Calculated properties

MoSnCrO₆ (P4₂nm) | r²SCAN+U | incompressibility 229 GPa
La2SeS2 (Cmc21) | r²SCAN+rVV10 | incompressibility 72 GPa
KPu2F8 (C2/m) | r2SCAN meta-GGA | incompressibility 57 GPa
FeSeCl7 (P1) | r²SCAN+U+rVV10 | incompressibility 13 GPa
Nb2Pt (P42/mnm) | r2SCAN meta-GGA | incompressibility 226 GPa
Cu5(SeO3)4Cl2 (P21/c) | r2SCAN meta-GGA | incompressibility 38 GPa
In₂MgLa₃ (P3̄m1) | r2SCAN meta-GGA | incompressibility 45 GPa
Ga₅La₃GeO₁₄ (P321) | r2SCAN meta-GGA | incompressibility 147 GPa